Compound, Symmetry, Functional, Theoretical blueshift of the absorption onset from the bandgap [eV], Lowest photon energy with direct absorption coefficient α_dir ≥ 10 μm⁻¹ [eV], α_direct at λ = 589 nm [per μm], Limiting efficiency of a 0.5-micrometre-thick solar cell based on the direct absorption spectrum [%]
Sc2Se3 (scandium(III) selenide), No. 164, r2SCAN+rVV10 shifted to the HSE06 gap, 0.86, 2.94, 0.00, 4.5
K2 O12 Pu3 Tl1, No. 166, r2SCAN shifted to the HSE06 gap, 0.32, 2.58, 0.00, 12.4
Ag1 S2 Tl3, No. 12, r2SCAN+rVV10 shifted to the HSE06 gap, 0.47, 1.94, 13, 19.4
Mn3Fe2Ti(PO4)6, P1, r2SCAN+U shifted to the HSE06 gap, 1.11, 2.41, 0.00, 6.8
BiTeBr, P3m1, r2SCAN+rVV10 shifted to the HSE06 gap, 0.23, 2.43, 1.8, 22.2
K3 Np2 Pu1 Se6, No. 12, r2SCAN+rVV10 shifted to the HSE06 gap, 0.10, 1.85, 11, 25.6
Ag3 Cu1 I4, No. 121, r2SCAN+rVV10 shifted to the HSE06 gap, 0.02, 3.92, 0.00, 13.1
Mg1 Mn1 O12 V4, No. 1, r2SCAN+U shifted to the HSE06 gap, 0.08, 2.47, 0.00, 14.1